Simulation summary

| crystal | space group | case | method | remark | result |
|---|---|---|---|---|---|
| amorphous SiO2 with 4.1 OH per 100 Å² of surface | - | bis(cyclopentadienyl)ruthenium adsorbed, 1.45 nm² periodic slab model | ωB97M-V//r2SCAN+rVV10 | not checked against measurements; one patch of a glass that a learned potential made; the slab has a lower form | non-dissociative adsorption energy (negative if bound) -1.06 eV |
| molecular O2 trapped interstitially in an amorphous In/Ga/Zn oxide, In:Ga:Zn = 1:1:2 | - | at a site beside a void where it rests at charge 0 as a triplet O2 molecule, with O bonded to no metal, and O bonded to Zn at 2.36 Å, Zn at 2.44 Å | HISS | a learned potential made the glass; not checked against measurements, and a related check on crystals missed; one site in one model | Ec − ε(2-/0) 1.16 eV; Ec − ε(-/0) 1.18 eV; Ec − ε(2-/-) 1.14 eV |
| wurtzite GaN | P63mc | Ti on Ga's site, charge +1, no free-carrier scattering, 1e20 defects/cm³, averaged over directions | r2SCAN + T-matrix and Boltzmann transport | this method missed its lab check on dopants that give free carriers; the defect's scattering is probably a little low | κL at 200 K 286 W m⁻¹ K⁻¹; κL at 400 K 132 W m⁻¹ K⁻¹; κL at 600 K 87.8 W m⁻¹ K⁻¹ |
| α-Al2O3 | R-3c | C on Al's site next to a vacancy of O, charge +3 | DFT (r2SCAN) | such values missed their lab check | initial-state ΔEB(O 1s), defective minus perfect crystal, for a single atom 1.2 Å from the defect centre (lower signed value of 2 site types there) 3.56 eV; O 1s BE shift vs. defect-free bulk in the initial-state approximation (single atom 1.2 Å from the defect centre, higher-valued of 2 environments at this distance) 3.72 eV; initial-state O 1s BE shift vs. pristine bulk (one atom, 1.6 Å from defect center) 3.49 eV; initial-state O 1s BE shift vs. pristine bulk (one atom, 2.5 Å from defect center) 1.30 eV; mean initial-state O 1s binding energy shift of 2 atoms at 2.8 Å from the defect centre, relative to the pristine crystal 1.25 eV; initial-state ΔEB(O 1s), defective minus perfect crystal, for a single atom 3.1 Å from the defect centre (lower signed value of 2 site types there) -0.70 eV |
| gaseous CHFCl | - | name: chlorofluoromethyl radical | ωB97M-V without VV10//ωB97X-D3(BJ) | - | μ_tot 1.16 D |
| non-crystalline InGaZnO4 formed by cooling at 270 kelvin per picosecond | - | In atom (bonded to 5 O; 3.90 Å from the defect) at an O vacancy holding two H (charge 0; as two H on metals; the missing O was bonded to 3 Zn; nearest metals Zn at 1.6 Å, Zn at 2.1 Å, Zn at 2.3 Å, Zn at 3.1 Å and In at 3.7 Å) | LAK on r2SCAN geometries | such values missed their lab check, which had only other elements; a learned potential made the glass | ¹¹⁵In nuclear quadrupole coupling constant (C_Q) -230 MHz |
| the reaction BN* → B* + N* on Mo(321) | - | - | harmonic transition-state theory on optB88-vdW//rev-vdW-DF2 | the same calculation in rev-vdW-DF2 missed its lab check on barriers | log10 of the forward rate coefficient in s⁻¹ at 200 °C -3.1; log10 of the forward rate coefficient in s⁻¹ at 300 °C -0.3; log10 of the forward rate coefficient in s⁻¹ at 400 °C 1.7; log10 of the site-normalized backward rate constant in s⁻¹ at unit coverages, 300 °C 5.2 |
| isolated Mo adatom on Co(0001) with 25% Pt in the top layer | - | - | transition-state theory on RPBE | not checked against measurements; functionals disagree on its spin; the added element's arrangement is assumed | jump rate per path along the easiest diffusion direction at 25 °C 30 s⁻¹; jump rate per path along the easiest diffusion direction at 100 °C 5900 s⁻¹; jump rate per path along the easiest diffusion direction at 250 °C 2.5e+06 s⁻¹; jump rate per path along the easiest diffusion direction at 400 °C 7e+07 s⁻¹ |
| polar orthorhombic (Pca21) Hf0.5Zr0.5O2 with Ti on 6.25% of the cation sites | - | (111) film at +2% biaxial strain, one quasi-random Hf15Zr15Ti2O64 cell, uniform polarization reversal with the polar and spacer layers swapping roles | DFT-LDA | the same calculation in r2SCAN+rVV10 missed its lab check; another path to the same state is lower; real films switch at far lower fields | intrinsic Ec from the steepest slope of the path (forward) 14.7 MV/cm; homogeneous-switching coercive field from the path's steepest slope, backward 14.8 MV/cm |
| the aqueous cleavage of the Si-O bond of Si-OH at a corner of the cube Si8O12, whose other corners bear H (a cluster model of SiO2) by HF with H3O⁺ | - | 3 further explicit waters, etchant at 1 mol/L, its parts already together, associative path | ωB97M-V/SMD//B3LYP-D4 | this method missed its lab check | Gibbs energy of activation at 25 °C taken as the largest increase from the reactants or any preceding minimum 71.4 kJ mol⁻¹; log10 of the pseudo-first-order Eyring rate constant per bond in s⁻¹ at 25 °C and 1 mol/L preassociated etchant 0.3 |
| 2H-MoS2 | - | Fe_Mo center | hybrid DFT (HSE06) | - | shortest Fe–S bond length, q = 0 2.41 angstrom; off-center displacement of Fe (charge state 0) 0.01 angstrom; shortest Fe–S bond length, q = -1 2.28 angstrom; off-center displacement of Fe (charge state -1) 0.14 angstrom; shortest Fe–S bond length, q = -2 2.38 angstrom; off-center displacement of Fe (charge state -2) 0.01 angstrom |
| the gas-phase reaction SiCl3OH → SiCl2OH + Cl | - | - | a collision-limit estimate on CCSD(T)//PBE0-D3(BJ) with Lindemann falloff | not checked against measurements | log₁₀ kub (s⁻¹), upper bound at T = 300 °C and p(N2) = 100 Pa -24.8 |
| second transition state in the aqueous cleavage of the Si-H bond of Si(OH)-H on an edge of a ten-atom cage cut from silicon and capped with H, as on a (100) face (a cluster model of silicon) by HF | - | 3 further explicit waters, etchant at 1 mol/L, associative path; at this point: Si-H breaks and H transfer | B3LYP-D4/C-PCM | - | Si–H(leaving group) distance 1.817 angstrom; imag. freq. (abs. value) 808 1/cm |
| monoclinic (P21/c) Hf0.5Zr0.5O2 with Ca on 6.25% of the cation sites and compensating vacancies on 3.12% of the O sites | - | stress-free, one quasi-random Hf15Zr15Ca2O62 cell | DFT-LDA | - | ⟨ε^S⟩, static relative permittivity 17.9; smallest principal component of the clamped static dielectric tensor 14.9; intermediate principal static κ at fixed strain 18.8; largest principal static dielectric constant at fixed strain 19.9 |
| gas-phase dissociation Al(O2CH)3⁺ (rearranged) → Al(O2CH)2⁺ + O2CH | - | - | ωB97M-V//ωB97X-D3(BJ) | not checked against measurements | reaction energy for dissociation at 0 K 1.74 eV |
| aqueous cleavage of the Si-O bond of Si(OSiH3)2(SiH3)-OSiH3 (a cluster model of silicon's native oxide) by water | - | associative reaction in pure water with 3 more waters included explicitly | ωB97M-V/SMD//B3LYP-D4 | this method missed its lab check | electronic energy change on forming the reactant complex from the isolated reactants -25.9 kJ mol⁻¹; ΔE_elec of TS1 (Si–O formation, 2 H transfers) vs. separated reactants 30.7 kJ mol⁻¹; electronic energy of INT (adduct) relative to infinitely separated reactants 17.7 kJ mol⁻¹; ΔE(TS2, Si–O cleavage + H transfer) vs. separated reactants 20.1 kJ mol⁻¹; electronic energy of the product complex relative to the isolated reactants -21.1 kJ mol⁻¹ |
| gaseous Ru(CO)4(NH3) | - | name: amminetetracarbonylruthenium | ωB97M-V//ωB97X-D3(BJ) | not checked against measurements | first vertical ionization energy 7.68 eV; ionization energy (adiabatic) 6.65 eV; vertical electron affinity (VEA) 0.25 eV; AEA (anion consists of loosely bound fragments) 1.01 eV; vertical photodetachment energy of the anion (loosely associated fragments) 2.50 eV |
| reaction Mo(N(CH3)2)2(NH)* → Mo(HN(CH3)2)(N(CH3)2)N* on Mo/N-terminated β-Mo2N(001) | - | - | harmonic transition-state theory on r2SCAN+rVV10//rev-vdW-DF2 | the same calculation in rev-vdW-DF2 missed its lab check on barriers | log10 of the forward rate coefficient in s⁻¹ at 200 °C -2.3; log10 of the forward rate coefficient in s⁻¹ at 300 °C 0.7; log10 of the forward rate coefficient in s⁻¹ at 400 °C 2.8; log₁₀ of the backward rate constant kb (s⁻¹) at 300 °C 4.5 |
| gas-phase dissociative ionization e⁻ + SiH(NHtBu) → SiH + NHtBu⁺ (rearranged) + 2 e⁻ | - | - | PBE0-D3(BJ)//ωB97X-D3(BJ) | not checked against measurements | thermochemical threshold Eth(0 K) 9.16 eV |
| amorphous In-Ga-Zn oxide (In:Ga:Zn = 5:1:3) | - | In atom (with a share of the trapped electrons; neighbours O at 2.20, 2.22, 2.23 and 2.25 Å; nearest metal In at 2.91 Å; 1.82 Å from the defect) at an O vacancy holding one H (charge -1; as H on metal; the missing O was bonded to 2 In, 1 Ga and 1 Zn; nearest metals In at 1.8 Å, In at 1.9 Å, In at 2.7 Å, In at 3.3 Å and Ga at 3.6 Å) | DFT (r2SCAN) | not checked against measurements; a learned potential made the glass; it may ionize in a larger cell; metals trap two of the electrons, and in HSE06 such forms are almost never as stable as charge +1; without the cell's charged background, about 0.2 eV higher per unit of positive charge; with the core hole its sign may differ | initial-state In 1s core-level shift (CLS) from the mean In binding energy in the defect-free film 0.34 eV; initial-state ΔBE(In 1s) vs. the same atom without the defect 0.29 eV |
| protolytic cleavage of a ligand from TiI4 by HN(CH3)2 yielding Ti(N(CH3)2)I3 and HI in the gas phase | - | - | CCSD(T)//ωB97X-D3(BJ) | the same calculation in ωB97M-V missed its lab check on transition metals' reaction enthalpies | H(products) − H(reactants) at 298 K 18.2 kJ mol⁻¹ |
| N on O's site in amorphous In-Ga-Zn oxide (In:Ga:Zn = 3:2:1) | - | at an O site originally bonded to Ga at 1.97 Å, In at 2.12 Å, In at 2.19 Å, In at 2.22 Å, Fermi level at the conduction band minimum, against ½N2 and ½O2 | DFT (r2SCAN) | a learned potential made the glass; not checked against measurements, and a related check on crystals missed; a single hole may be bound too weakly; one site in one model | energy of formation for charge state 0 4.63 eV |
| H3PO4 attack on an YCl2(H2O)-OY(OH)2(H2O) cluster representing Y2O3 with Y–O bond rupture in aqueous medium | - | 1 M etchant, 3 more waters treated explicitly, bond from the metal to the incoming group forms first | LC-ωPBE-D3(BJ)/SMD//B3LYP-D4 | this method missed its lab check; the change with temperature is unreliable; the metal has fewer neighbors than in many solids, so may react far more easily than its film; the metal may hold too few waters; ωB97M-V's barriers on metals are below measured ones; forms with a further bridge, which can be much lower, were left out | log₁₀(k_TST/s⁻¹) per bond (80 °C, [etchant] = 1 M) 6.0; log₁₀(k_TST/s⁻¹) per bond (160 °C, [etchant] = 1 M) 7.3 |
| β-Ga2O3 (space group C2/m) doped with 6.3×10²⁰ cm⁻³ Ge substituting for 1.67% of the Ga | - | ordered array of neutral impurities, 4 nearest-neighbor O, pure host's r2SCAN lattice, local symmetry Cs, spin-orbit coupling neglected | TASK on r2SCAN geometries | the same calculation in HSE06 missed its lab check; another form is close in energy, and other methods may prefer it | theoretical bandgap shift upon doping, measured between the host-like band edges -0.073 eV |